Simulation summary

1. Pd6ZnAl (#65): r2SCAN E_form -0.48 eV atom⁻¹
2. TlBi3O4Cl2 (#38): r²SCAN+rVV10 E_form -1.38 eV atom⁻¹
3. C6H8Ag5N3O11S2 (C2/m): r²SCAN+rVV10 E_form -0.48 eV atom⁻¹
4. Sc2CuZn2 (#12): r2SCAN E_form -0.29 eV atom⁻¹
5. Sr3Pt7Cu2 (#166): r2SCAN E_form -0.76 eV atom⁻¹
6. Sr3Ga2Si2 (#71): r2SCAN E_form -0.59 eV atom⁻¹
7. Pd5CuAg4 (#123): r2SCAN E_form -0.07 eV atom⁻¹
8. Cs3KS4 (Immm): r²SCAN+rVV10 E_form -1.09 eV atom⁻¹
9. Dy8Rh5C12 (#12): r2SCAN E_form -0.53 eV atom⁻¹
10. CoMn2(PO4)3 (P-1): r²SCAN+U E_form -2.18 eV atom⁻¹
11. K3La2BiS6 (#12): r²SCAN+rVV10 E_form -1.79 eV atom⁻¹
12. Ca6RhSb2 (#189): r²SCAN+rVV10 E_form -0.79 eV atom⁻¹
13. Cs3NaU3S8 (#166): r²SCAN+rVV10 E_form -1.72 eV atom⁻¹
14. BaAu2InSn (#119): r2SCAN E_form -0.63 eV atom⁻¹
15. ordered ScMg1.5Zn1.5 (#160): r2SCAN E_form -0.24 eV atom⁻¹
16. Sc3FeC3 (#63): r2SCAN E_form -0.47 eV atom⁻¹